Simulation summary

interface-adjacent O interstitial in the Al<sub>2</sub>O<sub>3</sub>/GaN(0001) heterostructure, 0.2 Å into the amorphous Al2O3 from interface 2, the N face, (000-1), of GaN against Al2O3, bonded to 3 Al at charge 0, bonded to 4 Al at charge -2, Fermi level at the VBM of GaN, against O2 molecules by HSE06 hybrid DFT (remark: one site in one model; the defect moves or rebonds away from this site; not checked against measurements) → defect formation energy in charge state 0 -0.11 eV
Co(CO)(NO) adsorbate on the CoAl(110) slab with mixed Al–Co termination and a pre-existing O adlayer of 11.0 atoms/nm², cell cross-section 0.91 nm^2 by RPBE//rev-vdW-DF2 (remark: the same calculation in rev-vdW-DF2 missed its lab check on clean surfaces; the surface itself rearranges) → formation energy with Co(s), CH<sub>4</sub>(g), H<sub>2</sub>O(g), NH<sub>3</sub>(g) and H<sub>2</sub>(g) as reference species 4.86 eV
near-interfacial As vacancy in the HfO<sub>2</sub>/GaAs(001) heterostructure (Ga-terminated substrate), 7.6 Å into the GaAs from interface 1, the upper cation-terminated (001) face of GaAs against HfO2, at a site bonded to 4 Ga, Fermi level at the VBM of GaAs, against grey As by HISS (remark: one site in one model; not checked against measurements) → defect formation energy in charge state +3 3.17 eV, defect formation energy in charge state +2 3.35 eV, defect formation energy in charge state +1 3.19 eV, defect formation energy in charge state 0 4.12 eV, defect formation energy in charge state -1 4.99 eV
N on ethylbenzene-precovered Mo(110) (1.7 molecules nm⁻²), 1.75 nm² cell, PhEt: ethylbenzene by RPBE//rev-vdW-DF2 (remark: the same calculation in rev-vdW-DF2 missed its lab check on clean surfaces; the search may have missed a lower arrangement of the layer) → energy of formation from NH<sub>3</sub>(g) and H<sub>2</sub>(g) -0.63 eV
an O vacancy near the interface of SiO2 on relaxed Si0.5Ge0.5(001), 3.1 Å into the amorphous SiO2 from interface 1, at a site bonded to 2 Si, Fermi level at the VBM of Si0.5Ge0.5, against O2 molecules by HISS (remark: one site in one model; not converged with the cell's size; not checked against measurements) → defect formation energy in charge state +2 9.07 eV
Al(CH3CH(CH2)CH3)3Cl adsorbed on Al/Cu-terminated θ-CuAl2(101) by rev-vdW-DF2 (remark: this method missed its lab check) → formation energy (reference phases: Al(s), CH<sub>4</sub>(g), HCl(g), H<sub>2</sub>(g)) 5.34 eV
CH<sub>2</sub>OH adsorbed on Rh(211) precovered with hexafluoroacetylacetonate at 1.7 per nm², 1.78 nm² cell, hfac: hexafluoroacetylacetonate by r²SCAN+rVV10//rev-vdW-DF2 (remark: the same calculation in rev-vdW-DF2 missed its lab check on clean surfaces; the layer has a lower arrangement that the search missed; the search may have missed a lower arrangement of the layer; the slab's lower magnetic state isn't used) → formation energy referenced to gas-phase CH<sub>4</sub>, H<sub>2</sub>O and H<sub>2</sub> 0.41 eV
TaI adsorbed on Al-terminated Al3Ta(110) precovered with 9.3 C per nm², 1.4 nm² cell by RPBE//rev-vdW-DF2 (remark: the same calculation in rev-vdW-DF2 missed its lab check on clean surfaces; the surface itself rearranges; the layer rearranges into a lower form than its reference; the layer has a lower arrangement that the search missed; the search may have missed a lower arrangement of the layer; may include a further rebuilding of the surface) → formation energy, ΔE<sub>form</sub>, using solid Ta, HI gas and H<sub>2</sub> gas as references -2.03 eV, ΔΔE_ads vs. clean surface (positive = weaker binding) -1.97 eV
near-interfacial P atom occupying one Si site in a stack of SiO<sub>2</sub> on the polar planes of 4H-SiC, 2.3 Å into the amorphous SiO2 from interface 2, the C face, (000-1), of 4H-SiC against SiO2, at a site bonded to 1 C + 3 O, Fermi level at the VBM of 4H-SiC, against black P and Si by HSE06 hybrid DFT (remark: one site in one model; its depth differs with its charge; not checked against measurements) → defect formation energy in charge state +1 0.27 eV
SiH<sub>3</sub> adsorbed on the Ru/Si-terminated (110) facet of RuSi with CsCl-type structure at an F precoverage of 12.3 per nm², cell cross-section 0.97 nm^2 by r²SCAN+rVV10//rev-vdW-DF2 (remark: the same calculation in rev-vdW-DF2 missed its lab check on clean surfaces; the surface itself rearranges; the layer rearranges into a lower form than its reference; may include a further rebuilding of the surface) → energy of formation from SiH<sub>4</sub>(g) and H<sub>2</sub>(g) -0.75 eV, ΔΔE_ads vs. clean surface (positive = weaker binding) 0.71 eV
adsorbed SiH<sub>2</sub>I on the silicon-terminated (10-12) surface of NbSi<sub>2</sub> already bearing 7.8 CH<sub>3</sub> per square nanometer, cell cross-section 1.53 nm^2 by optB88-vdW//rev-vdW-DF2 (remark: the same calculation in rev-vdW-DF2 missed its lab check on clean surfaces; the surface itself rearranges; an adsorbed state may be short-lived; may include a further rebuilding of the surface) → formation energy referenced to gas-phase SiH<sub>4</sub>, HI and H<sub>2</sub> -0.91 eV
WO adsorbed on Si-terminated tetragonal WSi2(112) precovered with 12.1 O per nm², 1.24 nm² cell by optB88-vdW//rev-vdW-DF2 (remark: the same calculation in rev-vdW-DF2 missed its lab check on clean surfaces; the surface itself rearranges; the layer rearranges into a higher form than its reference, and a lower one may exist; may include a further rebuilding of the surface) → formation energy, ΔE<sub>form</sub>, using solid W, H<sub>2</sub>O gas and H<sub>2</sub> gas as references 1.62 eV, ΔΔE_ads vs. clean surface (positive = weaker binding) 2.13 eV
oxygen vacancy in amorphous Ga–Sn–Zn–O (Ga:Sn:Zn = 1:2:4), mean over sites, Fermi level at the conduction band minimum, against ½O<sub>2</sub> by r2SCAN meta-GGA (remark: a learned potential made the glass; not checked against measurements; some of its traps are shallow in r2SCAN, and may ionise in a larger cell) → formation energy in charge state 0 3.57 eV
interface-adjacent O interstitial in the Al<sub>2</sub>SiO<sub>5</sub>/GaN(0001) heterostructure, 0.0 Å into the amorphous Al2SiO5 from interface 2, the N face, (000-1), of GaN against Al2SiO5, bonded to 1 Al + 3 Ga at charge +2, bonded to 1 Ga + 2 Si at charge -2, Fermi level at the VBM of GaN, against O2 molecules by r2SCAN meta-GGA (remark: one site in one model; not checked against measurements) → defect formation energy in charge state 0 -0.31 eV, defect formation energy in charge state -1 1.83 eV, defect formation energy in charge state -2 3.64 eV
Ir(CH3C(O)CHC(CH2)O)(CO)2 adsorbed on Ir(100) by r²SCAN+rVV10//rev-vdW-DF2 (remark: the same calculation in rev-vdW-DF2 missed its lab check) → formation energy (reference phases: Ir(s), CH<sub>4</sub>(g), H<sub>2</sub>O(g), H<sub>2</sub>(g)) 6.63 eV
adsorbed SiH<sub>3</sub> on the silicon-terminated (10-12) surface of TaSi<sub>2</sub> already bearing 3.9 N(CH<sub>3</sub>)<sub>2</sub> per square nanometer, cell cross-section 1.53 nm^2 by r²SCAN+rVV10//rev-vdW-DF2 (remark: the same calculation in rev-vdW-DF2 missed its lab check on clean surfaces; the surface itself rearranges; the layer rearranges into a higher form than its reference, and a lower one may exist) → energy of formation from SiH<sub>4</sub>(g) and H<sub>2</sub>(g) -0.48 eV, ΔΔE_ads vs. clean surface (positive = weaker binding) 0.49 eV